Computed values

- amorphous In-Ga-O with In:Ga = 3:1, O atom (bonded to 2 In and 1 Ga; 3.90 Å from the defect) at interstitial H (charge -1; as a hydroxyl; nearest metals In at 2.6 Å, In at 2.7 Å, In at 2.8 Å, In at 2.9 Å and In at 3.1 Å): HSE06 on r²SCAN geometries (remark: such values missed their lab check; a learned potential made the glass; it may ionize in a larger cell; metals trap two of the electrons, and in HSE06 such forms are almost never as stable as charge +1) ¹⁷O C_Q 5.72 MHz
- amorphous mixed oxide of indium, gallium and zinc in the atomic proportions 1:1:4, O atom (bonded to 1 In, 1 Ga and 2 Zn; 2.67 Å from the defect) at interstitial H (charge +1; as a hydroxyl; nearest metals Zn at 2.3 Å, Zn at 2.4 Å, Zn at 2.4 Å, In at 2.5 Å and Zn at 2.6 Å): DFT-r2SCAN (remark: such values missed their lab check; a learned potential made the glass; includes a lasting rearrangement of the glass) ¹⁷O C_Q 1.62 MHz, EFG asymmetry parameter η 0.68
- amorphous mixed oxide of indium, gallium and zinc in the atomic proportions 2:1:2, O atom (bonded to 1 In, 1 Ga and 2 Zn at 1.93 to 2.13 Å), defect-free quenched configuration #2: LAK on r²SCAN geometries (remark: such values missed their lab check; a learned potential made the glass) ¹⁷O C_Q 0.93 MHz
- amorphous In-Ga-O with In:Ga = 1:1, O atom (bonded to 3 Ga; 3.24 Å from the defect) at interstitial H (charge +1; as a hydroxyl; nearest metals Ga at 2.4 Å, In at 2.6 Å, Ga at 2.9 Å, In at 3.0 Å and In at 3.2 Å): DFT-r2SCAN (remark: such values missed their lab check; a learned potential made the glass) ¹⁷O C_Q 4.25 MHz, EFG asymmetry parameter η 0.68
- Ga₂O₃ in the amorphous phase, O atom (bonded to 3 Ga at 1.90 to 2.09 Å), defect-free quenched configuration #4: DFT-r2SCAN (remark: such values missed their lab check; a learned potential made the glass) ¹⁷O C_Q 4.82 MHz, EFG asymmetry parameter η 0.31
- amorphous In-Zn-O with In:Zn = 1:3, O atom (bonded to 1 In and 3 Zn; 3.30 Å from the defect) at an O vacancy (charge 0; the missing O was bonded to 1 In and 3 Zn; nearest metals Zn at 1.7 Å, In at 1.9 Å, Zn at 2.1 Å, Zn at 2.4 Å and Zn at 3.2 Å): DFT-r2SCAN (remark: such values missed their lab check; a learned potential made the glass; it may ionize in a larger cell) ¹⁷O C_Q -2.44 MHz, EFG asymmetry parameter η 0.39
- amorphous mixed oxide of indium, gallium and zinc in the atomic proportions 4:2:3, O atom (bonded to 2 In and 1 Zn at 1.99 to 2.04 Å), defect-free quenched configuration #2: DFT-r2SCAN (remark: such values missed their lab check; a learned potential made the glass) ¹⁷O C_Q 5.99 MHz, EFG asymmetry parameter η 0.11
- amorphous mixed oxide of indium, gallium and zinc in the atomic proportions 3:1:1, O atom (bonded to 2 In and 2 Zn; 2.54 Å from the defect) at an O vacancy (charge 0; the missing O was bonded to 2 In and 1 Zn; nearest metals In at 2.0 Å, Zn at 2.1 Å, In at 2.6 Å, In at 2.7 Å and Ga at 3.4 Å): LAK on r²SCAN geometries (remark: such values missed their lab check; a learned potential made the glass; it may ionize in a larger cell) ¹⁷O C_Q -1.37 MHz
- amorphous mixed oxide of indium, gallium and zinc in the atomic proportions 1:4:1, O atom (of a hydroxyl; neighbours Ga at 1.85 Å (which has 4 O), In at 2.11 Å (5 O); H at 1.020 Å; 1.02 Å from the defect) at interstitial H (charge +1; as a hydroxyl; nearest metals In at 2.4 Å, Ga at 2.5 Å, Ga at 2.6 Å, Ga at 2.8 Å and Ga at 3.0 Å): HSE06 on r²SCAN geometries (remark: such values missed their lab check; a learned potential made the glass) ¹⁷O C_Q 5.67 MHz, EFG asymmetry parameter η 0.51
- low-density non-crystalline InGaZnO₄ (mass density 5.24 g/cm³), O atom (neighbours Ga at 1.82 Å (which has 4 O), Zn at 1.94 Å (3 O), Zn at 1.96 Å (4 O); 2.62 Å from the defect) at interstitial H (charge -1; as H on metal; nearest metals Zn at 1.7 Å, Zn at 1.8 Å, Zn at 2.9 Å, In at 3.0 Å and Ga at 3.6 Å): LAK on r²SCAN geometries (remark: such values missed their lab check; a learned potential made the glass; usually not the lowest form at this charge; includes a lasting rearrangement of the glass; the sign means little, as η is near 1) ¹⁷O C_Q 3.67 MHz, EFG asymmetry parameter η 0.83
- amorphous mixed oxide of indium, gallium and zinc in the atomic proportions 2:1:1, O atom (bonded to 2 In and 1 Ga; 3.11 Å from the defect) at interstitial H (charge +1; as a hydroxyl; nearest metals In at 2.7 Å, In at 2.7 Å, In at 2.8 Å, In at 3.2 Å and Ga at 3.4 Å): DFT-r2SCAN (remark: such values missed their lab check; a learned potential made the glass; the sign means little, as η is near 1) ¹⁷O C_Q -4.76 MHz, EFG asymmetry parameter η 0.99
- amorphous In-Zn oxide (In:Zn = 1:1), O atom (bonded to 2 In and 2 Zn; 2.47 Å from the defect) (the higher in coupling of 2 such) at interstitial H (charge -1; as H on metal; nearest metals Zn at 1.7 Å, Zn at 1.8 Å, In at 2.8 Å, Zn at 2.9 Å and Zn at 3.1 Å): DFT-r2SCAN (remark: such values missed their lab check; a learned potential made the glass; usually not the lowest form at this charge) ¹⁷O C_Q 3.59 MHz, EFG asymmetry parameter η 0.13
- amorphous mixed oxide of indium, gallium and zinc in the atomic proportions 3:1:2, O atom (bonded to 2 In and 2 Zn; 3.00 Å from the defect) at interstitial H (charge -1; as H on metal; nearest metals In at 1.7 Å, Zn at 2.4 Å, Zn at 2.4 Å, Zn at 2.5 Å and In at 2.8 Å): HSE06 on r²SCAN geometries (remark: such values missed their lab check; a learned potential made the glass; usually not the lowest form at this charge) ¹⁷O C_Q -2.11 MHz
- amorphous Ga-Zn oxide (Ga:Zn = 1:1), O atom (bonded to 1 Ga and 3 Zn; 2.82 Å from the defect) at an O vacancy holding one H (charge -1; as H on metal; the missing O was bonded to 2 Ga and 2 Zn; nearest metals Ga at 1.5 Å, Ga at 1.6 Å, Zn at 1.9 Å, Zn at 2.4 Å and Zn at 2.9 Å): DFT-r2SCAN (remark: such values missed their lab check; a learned potential made the glass; metals trap two of the electrons, and in HSE06 such forms are almost never as stable as charge +1) ¹⁷O C_Q -2.94 MHz, EFG asymmetry parameter η 0.46
- amorphous mixed oxide of indium, gallium and zinc in the atomic proportions 1:3:6, O atom (bonded to 2 Ga and 1 Zn; 3.68 Å from the defect) at interstitial H (charge -1; as a hydroxyl; nearest metals Zn at 2.3 Å, Zn at 2.4 Å, Ga at 2.4 Å, Zn at 2.7 Å and Zn at 2.9 Å): DFT-r2SCAN (remark: such values missed their lab check; a learned potential made the glass; metals trap two of the electrons, and in HSE06 such forms are almost never as stable as charge +1) ¹⁷O C_Q 4.68 MHz, EFG asymmetry parameter η 0.40
- amorphous mixed oxide of indium, gallium and zinc in the atomic proportions 4:1:1, O atom (bonded to 2 Ga and 1 Zn; 2.39 Å from the defect) at interstitial H (charge -1; as a hydroxyl; nearest metals Zn at 2.5 Å, In at 2.8 Å, In at 2.8 Å, Ga at 3.0 Å and Ga at 3.1 Å): HSE06 on r²SCAN geometries (remark: such values missed their lab check; a learned potential made the glass; it may ionize in a larger cell; metals trap two of the electrons, and in HSE06 such forms are almost never as stable as charge +1; the sign means little, as η is near 1) ¹⁷O C_Q 5.05 MHz